Simulation summary

gaseous GeOCl, name: chlorooxogermanium by G0W0@ωB97X-D3(BJ)//ωB97X-D3(BJ) (remark: not checked against measurements) => ionization energy of occupied level 13, counted from the highest, degenerate levels grouped 29.4 eV
rutile (titanium(IV) oxide), Cu on the Ti site (Cu(Ti)), net spin 1 μB at charge -2 and 0 μB at charge -3 by r2SCAN + one-dimensional multiphonon theory with HSE06 coupling (remark: depends on the cell's size; other routes probably dominate; such values missed their lab check badly, and real capture can be far faster) => electron trapping cross-section at room temperature, direct multiphonon mechanism, trap charge -2 before capture 1.4e-17 cm²
SiCl2F adsorbed on Si/Ti-terminated Ti5Si3(0001) by rev-vdW-DF2 (remark: the program warned about an electronic state) => Bader charge on the adsorbate (net) -0.89 e, Δφ on adsorption at 1.44 nm² per adsorbate 0.15 eV, highest harmonic wavenumber of the adsorbate 758 cm-1
Mo3Si (trimolybdenum silicide) [Pm-3n], interstitial N (N(i)), most stable site, N next to 1 Si and 2 Mo, N taken from N2 gas by r2SCAN+rVV10 on rescaled r2SCAN geometries (remark: not checked against measurements) => solution energy without ZPE correction 2.27 eV, ZPE-corrected solution energy (ZPE from r2SCAN) 2.30 eV